Q: What does PBEsol0 give for Ba$_{2}$TiSnO$_{6}$ (space group P4/mmm)?
A: The calculated smallest direct gap is 4.189 eV.

Q: What does B3LYP give for Sn$_{2}$Ge$_{2}$SSe$_{3}$ (space group Pm)?
A: The calculated smallest direct gap is 2.037 eV.

Task: estimate the PW91 result for Ge$_{3}$N$_{4}$ (space group I$\bar{4}$3d) ((111) in-plane biaxial strain of -1.5%).
Answer: calculated smallest direct gap 2.114 eV

Task: estimate the GGA-PBEsol result for Mg$_{2}$TiSiO$_{6}$ (space group R3) ([11$\bar{2}$0] axis strained uniaxially by -1.2%).
Answer: calculated smallest direct gap 3.517 eV

Q: What does GW (G₀W₀@PBE) give for InAl5As6 (space group P3m1)?
A: The calculated smallest direct gap is 1.930 eV.

Task: estimate the GGA-PBE result for BaSrZr$_{2}$O$_{6}$ (space group Cmmm).
Answer: calculated smallest direct gap 3.396 eV

Q: What does r2SCAN+D3(BJ) give for Zr$_{2}$Se$_{3}$Te (space group Cm) ((100) in-plane biaxial strain of +1%)?
A: The calculated smallest direct gap is 0.310 eV.

Q: What does GGA-PBEsol give for InGa$_{2}$As$_{3}$ (space group P3m1) ((10$\bar{1}$0)-plane biaxial strain: +1.6%, cell clamped out of plane) (remark: doubtful: the gap is so narrow that the bands may be crossed or inverted)?
A: The calculated smallest direct gap is 0.080 eV.